DFT results

According to hybrid DFT (HSE06), WV2S6 in R-3 (remark: doubtful: it includes the strain energy of another functional's geometry) has an E_form of -0.76 eV per atom. According to DFT-PBEsol, Ge2Ta in I4/mmm (cell parameters taken from MoGe2) has an electronic density of states near the Fermi level (within about 0.2 eV) of 0.256 states/eV per atom, an average Fermi velocity of 8.172 10⁵ m/s, a ħω_p (directional average) of 5.882 eV, an intraband plasma frequency ω_p (E ∥ ab) of 6.303 eV, an intraband plasma frequency ω_p (E ∥ c) of 4.932 eV and an orientation-averaged ρλ product of 13.22 10⁻¹⁶ Ω m². According to DFT-PBEsol, CdK2Te4Th in P2/m has a wavenumber of the lowest-lying optical phonon at the Brillouin zone centre (negative if imaginary) of 17.04 1/cm. At the DFT-PBEsol level, MoN2Nb in Pmc21 (remark: without LO-TO splitting) shows a maximum zone-center phonon frequency (no LO-TO splitting) of 599 1/cm. According to r2SCAN+SOC, Ag2As2LaSr in P-3m1 has an E_form of -0.92 eV per atom. At the MACE-MPA-0 (machine-learned potential) level, Ag2BaO2 in I41/amd shows an E_form of -1.23 eV per atom. At the DFT (r2SCAN) level, Pd2Si4TiZr in P4mm shows a phonon resistivity ρ_ph perpendicular to c at T = 300 K of 46.65 μΩ cm, a c-axis electron-phonon resistivity at 300 K of 85.19 μΩ cm, an electron-phonon coupling constant λ of 0.501 and an electronic mean free path at T = 300 K of 3.639 nm. According to PET-MAD-S 1.6 (machine-learned potential), MgS2Se2Zn3 in Pm has a wavenumber of the lowest-lying optical phonon at the Brillouin zone centre (negative if imaginary) of 59.96 1/cm. According to MACE-MPA-0 (machine-learned potential), Ag4InTe8Y3 in C2/m (remark: doubtful) has an E_form of -0.66 eV per atom. At the SevenNet-0 (machine-learned potential) level, CsRbNaAlH6 in F-43m shows a polycrystalline shear wave velocity of 1.916 km s⁻¹ and a θ_D^el of 254.8 K. At the DFT-PBEsol level, AgCuPt in I4mm shows an electronic density of states near the Fermi level (within about 0.2 eV) of 0.396 states/eV per atom, a G_H of 57.95 GPa, a Young's modulus (Voigt–Reuss–Hill average) of 157.1 GPa, a single-crystal elastic constant C11 of 278.6 GPa, a single-crystal elastic constant C12 of 114.9 GPa and a single-crystal elastic constant C13 of 162.3 GPa. According to DFT (r2SCAN), CSiSn in Imm2 (under biaxial strain of +2.4% in the (001) plane) has a volume of 17.6 Å3/atom. According to rev-vdW-DF2, TaNb2B6 in R-3m has an electronic density of states near the Fermi level (within about 0.2 eV) of 0.353 states/eV per atom. According to DFT-PBEsol, MgYCu2 in P4/mmm has an E_form of -0.11 eV per atom. According to MACE-MPA-0 (machine-learned potential), V2MoCr in Fm-3m (+1.5% uniaxial strain along [110]) has a wavenumber of the lowest-lying optical phonon at the Brillouin zone centre (negative if imaginary) of 240.8 1/cm. At the PET-OMAD-S (machine-learned potential) level, Ge4HfSb4Zr3 in I4mm shows a volume of 20.5 Å3/atom. At the DFT (r2SCAN) level, La2NiZn in Fm-3m shows an electronic density of states near the Fermi level (within about 0.2 eV) of 0.763 states/eV per atom, an average Fermi velocity of 4.335 10⁵ m/s, a ħω_p (directional average) of 4.886 eV and an orientation-averaged ρλ product of 11.43 10⁻¹⁶ Ω m². At the DFT-PBEsol level, Hf2O8TiZr in Cmm2 (under biaxial strain of -1.2% in the (001) plane) shows a volume of 11.8 Å3/atom. According to hybrid DFT (HSE06), Ga3InS4Te2 in P1 has a CBM effective mass of 0.25 m0. At the hybrid DFT (HSE06) level, BaO3PdRa in C2/c shows an E_form of -1.97 eV per atom. At the SevenNet-l3i5 (machine-learned potential) level, NbRu2Ta3 in Amm2 shows a G_H of 31.00 GPa, a Young's modulus (Voigt–Reuss–Hill average) of 88.75 GPa, a highest phonon frequency at q = 0 for the cell used in the calculation of 178.2 1/cm, a Poisson's ratio (Hill) of 0.431, a polycrystalline longitudinal sound velocity of 4.325 km s⁻¹ and a polycrystalline shear wave velocity of 1.504 km s⁻¹. At the r2SCAN+SOC level, Ag3La2Pt4Zn in C222 (under biaxial strain of +1% in the (100) plane) shows an electronic density of states near the Fermi level (within about 0.2 eV) of 0.348 states/eV per atom, a strain energy E_s of 2.058 meV/atom and an average in-plane stress (tensile positive) of 1.645 GPa. At the MACE-MPA-0 (machine-learned potential) level, Al2Cu2S3Se in C2 (remark: without LO-TO splitting) shows a maximum zone-center phonon frequency (no LO-TO splitting) of 406 1/cm. At the SevenNet-0 (machine-learned potential) level, CaAl2Ge2 in P-3m1 (on the lattice of YAl2Ge2) shows a wavenumber of the lowest-lying optical phonon at the Brillouin zone centre (negative if imaginary) of 60.33 1/cm.